Simulation summary

compound, space group, system, functional, result
ScNa2O2F, P-3m1, -, BEEF-vdW, net spin moment 0.00 μB/atom
"Si: silicon with 2 P added and 3 Si removed, structure 08a098", -, -, PBEsol, total energy change from the initial state 0.96 eV
WSrS4, I-42m, -, r2SCAN+rVV10, V/N 27.6 A^3/atom
Ta2Si, I4/mcm, (112) face, DFT (r2SCAN), γ_surf 2.66 J m⁻²
NiCoP, Pnma, -, DFT-LDA, V/N 10.2 A^3/atom
perovskite MgNaH3, -, -, hybrid DFT (HSE06), theoretical min. direct gap 4.54 eV
PtTeS, P3m1, orbitals: Pt S Te, r2SCAN+D4, exfoliation energy (E_exf) 31.3 meV/Å^2; Pt s-projected share of the highest occupied states of the isolated monolayer 0.0 %; Pt d-orbital contribution to the VBM of an isolated layer 13 %; S s-projected share of the highest occupied states of the isolated monolayer 0.0 %; S p-projected share of the highest occupied states of the isolated monolayer 61 %; Te s-projected share of the highest occupied states of the isolated monolayer 0.0 %
Pd4SrRb, F-43m, hydrogen interstitial (H(i)), DFT (r2SCAN), binding energy of a single interstitial H atom 0.61 eV; lattice volume expansion due to a single hydrogen interstitial 7.5 Å3; change in total magnetic moment of the cell on adding one H atom 0.00 μ_B